stannite-type silver zinc tin sulfide, temperature: 300, mass of: Ag, mass: 63.5 by Boltzmann equation in r²SCAN, with Ag's mass set to 63.5 -> directionally averaged κ<sub>L</sub> at 300 K from the r2SCAN phonon BTE with one element's mass altered 1.52 W/(m·K), phonon thermal conductivity κ<sub>ph</sub> in the highest-κ direction at 300 K, from the Boltzmann equation with r2SCAN and a modified mass for one element 1.70 W/(m·K), lattice thermal conductivity along the least conductive direction at 300 K (BTE, r2SCAN, one element's atomic mass modified) 1.16 W/(m·K), ratio of maximum to minimum directional lattice thermal conductivity at 300 K from the Boltzmann transport equation with r2SCAN and an altered atomic mass for one element 1.47, isotopically pure average lattice thermal conductivity at 300 K (r2SCAN, BTE, one element's mass changed) 1.53 W/(m·K), mean relative phonon linewidth at 300 K (BTE, r2SCAN, one element's mass changed) 5.20 %
rhombohedral Ge<sub>2</sub>Te<sub>3</sub> [R-3m] by rev-vdW-DF2 -> atomic volume 27 A^3/atom